First-principles data

Task: estimate the DFT-r2SCAN result for the (100) surface of NiZnSb (F-43m) (ending in half a plane of Ni over ZnSb).
Answer: change in distance of the outermost Ni atoms from the slab midplane on relaxation -0.37 Å

Q: What does DFT-r2SCAN give for the (201) surface of Th2NiB10 (Pbam) (ending in 2 B over B)?
A: The change in distance of the outermost B atoms from the slab midplane on relaxation is -0.15 Å.

Q: What does r²SCAN+U give for the (1 0 0) facet of ScMoF6 (Fm-3m) (outermost layer half a layer of F, subsurface ScMoF4 and 2 F)?
A: The change in distance of the outermost F atoms from the slab midplane on relaxation is -0.01 Å.

Q: What does DFT-r2SCAN give for the (110) surface of Ca3CrN3 (Cmcm) (ending in Ca over N and Ca)?
A: The change in distance of the outermost Ca atoms from the slab midplane on relaxation is 0.08 Å.